Q: What does PBEsol give for substitutional P on the S site (P_S) (3-fold site) in CuSbS2 (copper antimony disulfide) (space group Pnma, #62) (1 out of 16)?
A: The lattice constant a is 6.025 Å, the lattice constant b is 3.756 Å, the lattice constant c is 14.13 Å, the mean distance from the doped site to its 3 nearest neighbours is 2.351 Å and the change in volume per atom is -0.151 %.

Task: estimate the PBE result for substitutional Bi on the Ge site (Bi_Ge) in C2GeSi (space group P-4m2, #115) (1 out of 8).
Answer: lattice constant a 3.207 Å, lattice constant c 4.563 Å, mean distance from the doped site to its 4 nearest neighbours 2.196 Å and change in volume per atom 2.810 %